First-principles data

zinc-blende indium(III) antimonide (#216) by r²SCAN -> net spin moment 0.00 μB/atom
BaNdBi6 (Fm-3m) by r2SCAN+rVV10 (remark: 4f moments left out) -> net spin moment 0.00 μB/atom
VMgCuO<sub>4</sub> (#63) by r²SCAN -> net spin moment 0.00 μB/atom
Nb<sub>2</sub>CsTe<sub>4</sub> (#25) by vdW-DF3-opt2 -> net spin moment 0.00 μB/atom
Pt<sub>4</sub>Na<sub>3</sub>B<sub>2</sub> (#38) by GGA-PBEsol -> net spin moment 0.00 μB/atom
Cu<sub>3</sub>Ca<sub>2</sub>NaSb<sub>3</sub> (#182) by r²SCAN -> net spin moment 0.00 μB/atom
SrPoO<sub>3</sub> (#62) by r²SCAN -> net spin moment 0.00 μB/atom
CsIF<sub>2</sub> (#123) by r2SCAN+rVV10 -> net spin moment 0.00 μB/atom